Simulation summary

r²SCAN gives MoSi2 (I4/mmm) (C11b structure, in uniaxial strain normal to (100), lateral lattice held) (remark: past the first instability in r2SCAN) a bond length d of the most stretched Si–Si pair at a tensile strain of 18% of 2.831 Å, a bond length d of the most stretched Si–Si pair at a tensile strain of 21% of 2.870 Å and a bond length d of the most stretched Si–Si pair at a tensile strain of 24% of 2.910 Å.
r²SCAN predicts that cubic cobalt disilicide (Fm3̄m) (fluorite structure, uniaxial compression along [100], other stress components relaxed) (remark: past the first instability in r2SCAN) has a separation r(Si–Si) of the neighboring atoms pulled apart most under compression to 26% strain of 2.954 Å, a separation r(Si–Si) of the neighboring atoms pulled apart most under compression to 28% strain of 2.995 Å and a separation r(Si–Si) of the neighboring atoms pulled apart most under compression to 30% strain of 3.038 Å.
r²SCAN predicts that cubic silicon (Fd3̄m) (relaxed [100] tensile loading at a fixed hydrostatic pressure of 4 GPa, with the pressurized crystal as the stress and strain reference) has a bond length d of the most stretched Si–Si pair at a tensile strain of 27.5% of 2.465 Å and a bond length d of the most stretched Si–Si pair at a tensile strain of 30% of 2.460 Å.
r²SCAN gives tetragonal tungsten disilicide (I4/mmm) (C11b-type structure, compressive loading in the [100] direction, uniaxial stress state) a separation r(Si–Si) of the neighboring atoms pulled apart most under compression to 0% strain of 2.576 Å, a separation r(Si–Si) of the neighboring atoms pulled apart most under compression to 0.8% strain of 2.580 Å, a separation r(Si–Si) of the neighboring atoms pulled apart most under compression to 2% strain of 2.586 Å, a separation r(Si–Si) of the neighboring atoms pulled apart most under compression to 4% strain of 2.597 Å, a separation r(Si–Si) of the neighboring atoms pulled apart most under compression to 6% strain of 2.607 Å and a separation r(Si–Si) of the neighboring atoms pulled apart most under compression to 8% strain of 2.620 Å.